First-principles data

At the GW (G₀W₀@PBE) level, orthorhombic ordered Ge0.5Si0.5O2 in Cmmm, orthorhombic (on the lattice of SnSiO4) shows a calculated bandgap of 2.43 eV.

At the PET-OMAD-S (machine-learned potential) level, hexagonal ScTaInC in P6_3mc, hexagonal (+1.6% biaxial strain in the (0001) plane) shows a strain energy E_s of 6.483 meV atom⁻¹ and a mean in-plane stress (negative in compression) of 3.905 GPa.

According to PBE+D3(BJ), orthorhombic Cd7S3Se2Te2 in Imm2, orthorhombic (+0.5% biaxial strain in the (010) plane) has a calculated direct band gap of 0.447 eV.

At the r2SCAN level, tetragonal PbSiGe2 in P-4m2, tetragonal (+2.4% uniaxial strain along [100]) (remark: doubtful) shows a D(E) averaged from about 0.2 eV below to about 0.2 eV above E_F of 0.058 states/eV per atom.

According to PBEsol, Ge4SiC3 in P3m1 (at 1.5 GPa) has a volumetric mass density of 5.610 g/cm^3, a ⟨d_NN⟩ of 2.034 Å, a distance from silicon to the closest atom in its first coordination shell of 2.554 Å, a longest Si–neighbour distance in the first coordination sphere of 2.802 Å and a relative volume variation of -13.02 %.

At the PET-OMat-S (machine-learned potential) level, tetragonal LaAgHf2O6 in P4/mmm, tetragonal (at 8 GPa) shows a mean atomic volume of 13.2 A^3/atom.

According to LDA, W3MoS4Te4 in Pm (remark: doubtful: it includes the strain energy of another functional's geometry) has an E_f of -0.45 eV per atom.

According to PBE, orthorhombic K2OsCl4Br2 in Imm2, orthorhombic (at 1.5 GPa) has a net magnetic moment μ of 0.22 μB per atom.

According to r2SCAN, a sheet of ZrSnSe4 (remark: doubtful: it includes the strain energy of another functional's geometry) has an E_f of -0.92 eV per atom.

At the rigid-ion Morse (force field) level, monoclinic MgZn2O3 in Cm, monoclinic (+1.6% biaxial strain in the (001) plane, other dimensions held) shows a strain energy E_s of 5.912 meV atom⁻¹ and a mean in-plane stress (negative in compression) of 4.831 GPa.

According to optB86b-vdW, trigonal ordered NbSnS1.5Se2.5 in P3m1, trigonal (remark: doubtful) has a D(E) averaged from about 0.4 eV below to about 0.4 eV above E_F of 0.530 states/eV per atom.

At the PBE level, tetragonal SrIn2Si2 in I4/mmm, tetragonal shows an E_f of -0.08 eV per atom.